Simulation summary

WC run on LuO14Sc5Ta2 (C2) (remark: doubtful: it includes the strain energy of another functional's geometry) finished: mixing energy relative to Lu3TaO7 and Sc3TaO7 in the C2221 structure = -15.90 meV atom⁻¹
DFT-PBEsol run on LuO7Sc2Ta (C222_1) finished: mixing energy relative to Lu3TaO7 and Sc3TaO7 in the C2221 structure = -26.52 meV atom⁻¹